First-principles data

compound  symmetry  case  functional  remark  isotropic hyperfine coupling constant for ⁹Be [MHz]  ⁹Be dipolar HFC constant A_dip (A∥ = A_iso + 2A_dip) [MHz]  beryllium-9 nuclear quadrupole coupling constant (NQCC) [MHz]  Voronoi spin population of the atom [electrons]
C  No. 227  Be_C–Sn_C center, charge -1, spin 1/2, about C3v symmetry, nucleus: Be with 6 C at 1.62 to 2.06 Å and 1 Sn at 1.96 Å, part of the defect and with the most spin  r²SCAN on HSE06 geometries  -  -35.0  -4.02  1.65  0.206
zinc-blende GaAs  F-43m  Be on Ga's site next to a vacancy of As, charge -1, spin 1/2, about Cs symmetry, nucleus: Be with 3 As at 2.20 to 2.21 Å, part of the defect, 4.31 Å from the atom with the most spin  PBEsol on HSE06 geometries  this charge is never the stable one  -0.11  -0.08  1.60  0.003